When TiOI2 (Imm2) is calculated with HSE06+D3, the calculated minimum direct band gap is 1.47 eV, the calculated band gap in the presence of spin-orbit coupling is 1.21 eV, the density is 5.27 g/cc and the decomposition energy (negative if stable) is 114 meV atom⁻¹.